First-principles data

- 2H-SnS2 in P-3m1, temperature: 600, bands: hse06, carriers: holes, doping: 19: strained cells' levels (r²SCAN, without spin-orbit coupling) holes' deformation potential 2.7 eV